[DD-r2SCANH with spin-orbit coupling] FI2KO5 in Pc, No. 7: excess of the least direct gap over the band gap by DD-r2SCANH = 0.08 eV
[DD-r2SCANH] Cl4K2Mg in I4/mmm, No. 139: excess of the least direct gap over the band gap by DD-r2SCANH = 0.26 eV
[DD-r2SCANH with spin-orbit coupling] Cs3IO in P63/mmc, No. 194: excess of the least direct gap over the band gap by DD-r2SCANH = 0.00 eV
[DD-r2SCANH with spin-orbit coupling] LaN2OTa in Cc, No. 9: excess of the least direct gap over the band gap by DD-r2SCANH = 0.16 eV
[DD-r2SCANH with spin-orbit coupling] Br6Rb2Zr in Fm-3m, No. 225: excess of the least direct gap over the band gap by DD-r2SCANH = 0.00 eV
[DD-r2SCANH] tetragonal KN3: excess of the least direct gap over the band gap by DD-r2SCANH = 0.00 eV
[DD-r2SCANH with spin-orbit coupling] GaO8P2Sb in C2, No. 5: excess of the least direct gap over the band gap by DD-r2SCANH = 0.03 eV
[DD-r2SCANH with spin-orbit coupling] AcBr2F in P63/mmc: excess of the least direct gap over the band gap by DD-r2SCANH = 0.00 eV
[DD-r2SCANH with spin-orbit coupling] NaAlTe2 in I4/mcm: excess of the least direct gap over the band gap by DD-r2SCANH = 0.11 eV
[DD-r2SCANH] B3C4CaN in Pmm2, No. 25: excess of the least direct gap over the band gap by DD-r2SCANH = 0.00 eV
[DD-r2SCANH with spin-orbit coupling] rutile O2Sn in P42/mnm, No. 136: excess of the least direct gap over the band gap by DD-r2SCANH = 0.00 eV
[DD-r2SCANH with spin-orbit coupling] Tl2Ag2SiS4 in Ibam: excess of the least direct gap over the band gap by DD-r2SCANH = 0.14 eV
[DD-r2SCANH with spin-orbit coupling] Ba2AsI in R-3m: excess of the least direct gap over the band gap by DD-r2SCANH = 0.00 eV
[DD-r2SCANH with spin-orbit coupling] 3R-CuO2Y: excess of the least direct gap over the band gap by DD-r2SCANH = 0.09 eV
[DD-r2SCANH with spin-orbit coupling] BaScInBr6 in P21: excess of the least direct gap over the band gap by DD-r2SCANH = 0.07 eV
[DD-r2SCANH with spin-orbit coupling] Ca2O8Sn3 in C2/m, No. 12: excess of the least direct gap over the band gap by DD-r2SCANH = 0.28 eV
[DD-r2SCANH with spin-orbit coupling] Br2Rb in C2/m, No. 12: excess of the least direct gap over the band gap by DD-r2SCANH = 0.05 eV
[DD-r2SCANH with spin-orbit coupling] BiCaNa in Pnma, No. 62: excess of the least direct gap over the band gap by DD-r2SCANH = 0.00 eV
[DD-r2SCANH with spin-orbit coupling] HfPtSn in F-43m: excess of the least direct gap over the band gap by DD-r2SCANH = 1.34 eV
[DD-r2SCANH with spin-orbit coupling] Tl2MgBr2Cl2 in I4/mmm: excess of the least direct gap over the band gap by DD-r2SCANH = 0.00 eV
[DD-r2SCANH with spin-orbit coupling] AcI3 in Cmcm, No. 63: excess of the least direct gap over the band gap by DD-r2SCANH = 0.39 eV
[DD-r2SCANH] B2O3 in R3, No. 146: excess of the least direct gap over the band gap by DD-r2SCANH = 0.30 eV
[DD-r2SCANH] cubic K2LiAlF6 in Fm-3m: excess of the least direct gap over the band gap by DD-r2SCANH = 0.00 eV
[DD-r2SCANH with spin-orbit coupling] TlAu(CN)4 in C2/m: excess of the least direct gap over the band gap by DD-r2SCANH = 0.22 eV